First-principles data

With PBE, we obtain for ordered Al<sub>0.5</sub>InGa<sub>0.5</sub>O<sub>3</sub> (R3, No. 146) (remark: doubtful: it includes the strain energy of another functional's geometry) a ΔE<sub>mix</sub> vs. R3 In<sub>3</sub>GaO<sub>6</sub> and R3 Al<sub>3</sub>GaO<sub>6</sub> of 48.07 meV per atom.

Calculations on ordered AlIn<sub>0.5</sub>Ga<sub>0.5</sub>O<sub>3</sub> (R3, No. 146) with MS2 (remark: doubtful: it includes the strain energy of another functional's geometry) yield a ΔE<sub>mix</sub> vs. R3 In<sub>3</sub>GaO<sub>6</sub> and R3 Al<sub>3</sub>GaO<sub>6</sub> of 26.37 meV per atom.